With r2SCAN, we obtain for an Ga3≡N• dangling bond near the Si₃N₄/polar GaN interfaces (1.0 Å into the GaN from interface 2, the N face, (000-1), of GaN against Si3N4, total charge +1, reaction: N-H + H on an anion → bare N + H2) (remark: one path at one site in one model; the bonds that change differ from those named; the path dips below its start; a lower spin state wasn't relaxed; not checked against measurements) an energy of the initial configuration referenced to the lone neutral dangling bond, a free H₂ molecule and a hole at the GaN VBM of -4.43 eV.